Within PBEsol on HSE06 bands + spin-orbit coupling, AlBP2 (space group P-4m2) is found to have a 300 K mobility of holes in the loading direction of 473.2 cm²/(V s).